Computed values

r2SCAN gives Ti2Co in I4/mmm a softest optical mode frequency at q = 0 (negative if unstable) of 211.4 1/cm.